At the vdW-DF-cx level, SiS (space group Cmcm) shows a density of 2.26 g/cm³ and an energy above competing phases of 67 meV/atom. When SiS (phase not stated) is measured, the density is 1.853 g/cm³ (288 K).